Computed values

[rev-vdW-DF2] VMo2O8 [P-3m1]: magnetization M = 0.09 μB per atom
[MGGAC] Ag2CoGeSe4 [Pmn21] (remark: not the ground state): magnetization M = 0.37 μB per atom
[r²SCAN] BaAl2Fe2O7 [P63/m], at 4.5 GPa: magnetization M = 0.83 μB per atom
[HSE06] O3SbTi [R3m]: magnetization M = 0.20 μB per atom
[GGA-PBEsol] Pb3ZrTiRuO9 [Amm2], +2.4% biaxial strain in the (100) plane, other dimensions held: magnetization M = 0.12 μB per atom
[PBEsol+SOC] C15 LuNi2, on the lattice of PuNi2: magnetization M = 0.00 μB per atom
[GGA-PBEsol] Fe2Ni3Pt [P4/mmm], -1.6% biaxial strain in the (001) plane: magnetization M = 1.20 μB per atom
[HSE06] FeNbO6Sr2 [C2/m], -1.2% uniaxial strain along [010] (remark: not the ground state): magnetization M = 0.50 μB per atom